With PET-MAD-S 1.6 (machine-learned potential), we obtain for a F dopant on a N site (next to 3 Hf and 3 Zr) in ordered Hf0.375Zr0.625N (R-3m) (1 out of 16) a substitutional energy of 0.57 eV. With HSE06, we obtain for Mn substituting for Ti in Sn2TiO4 (P42/mbc) (1 in 4) (remark: doubtful: it includes the strain energy of another functional's geometry) a substitutional energy of 4.91 eV.